Calculations on InZn₅Sc₆ (Immm) with r2SCAN yield a mean ε2 over 800–2500 nm (interband only, no Drude term) of 14.
With r2SCAN, we obtain for SnZn₃Sr₂Ge₄ (P4̄m2) a mean ε2 over 800–2500 nm (interband only, no Drude term) of 15.
With r2SCAN, we obtain for AuPd₇As₂ (I4/mmm) a mean ε2 over 800–2500 nm (interband only, no Drude term) of 34.
Calculations on Zn₃Cu₂NiHf₃ (P6̄2m) with r2SCAN yield a mean ε2 over 800–2500 nm (interband only, no Drude term) of 30.
Calculations on Ba2PdAu3Sb4 (P-4m2) with r2SCAN+rVV10 yield a mean ε2 over 800–2500 nm (interband only, no Drude term) of 30.
Calculations on In₂Rh₃Sc₂ (R3̄m) with r2SCAN yield a mean ε2 over 800–2500 nm (interband only, no Drude term) of 29.
Calculations on In₂Cu₂PtPdTi₂ (P4̄m2) with r2SCAN yield a mean ε2 over 800–2500 nm (interband only, no Drude term) of 30.
Calculations on Zn₂Au₂AgCu₂ (C2/m) with r2SCAN yield a mean ε2 over 800–2500 nm (interband only, no Drude term) of 46.
With r2SCAN, we obtain for In₃Zr₂ (P4/m) a mean ε2 over 800–2500 nm (interband only, no Drude term) of 28.
Calculations on Y2RuSi2 (P4/mbm) with r2SCAN yield a mean ε2 over 800–2500 nm (interband only, no Drude term) of 22.
Calculations on Ru₂CaSrGe₂ (P4mm) with r2SCAN yield a mean ε2 over 800–2500 nm (interband only, no Drude term) of 23.
Calculations on Pd₄MgLa₂P₃ (P4̄m2) with r2SCAN yield a mean ε2 over 800–2500 nm (interband only, no Drude term) of 25.
Calculations on NiCu2Au (I-4m2) with r2SCAN yield a mean ε2 over 800–2500 nm (interband only, no Drude term) of 29.
Calculations on BiIn₂Te (R3̄m) with r2SCAN+rVV10 yield a mean ε2 over 800–2500 nm (interband only, no Drude term) of 17.
Calculations on Al₄Zr₂C₅ (R3̄m) with r2SCAN yield a mean ε2 over 800–2500 nm (interband only, no Drude term) of 7.8.
With r2SCAN, we obtain for Rh₄RuTa₅ (P4/mmm) a mean ε2 over 800–2500 nm (interband only, no Drude term) of 26.